Computed values

Zr₃InN in R-3c, rhombohedral was studied in r2SCAN meta-GGA, where its average Bader charge of Zr equals 1.18 e, its average Bader charge of In equals -1.50 e and its average Bader charge of N equals -2.04 e. NiV₃(PO₄)₄ in Pm, monoclinic was studied in r2SCAN+U, where its electron effective mass along [010] equals 3.8 mₑ, its electron effective mass m_e* along the a direction equals 3.8 mₑ and its conduction-band effective mass along c equals 48 mₑ.